Benchmark for SiC (F-43m)

### Band gap
| source | value | notes |
|---|---|---|
| dielectric-dependent hybrid r2SCAN | 2.61 eV | calculated |
| HSE | 2.22 eV | calculated |
| r2SCAN+rVV10 | 1.69 eV | calculated |
| measured | 2.4 eV | beta |
| measured | 2.3 eV | β (cubic, 3C) |
| measured | 2.4 eV | 3C, indirect, low temperature |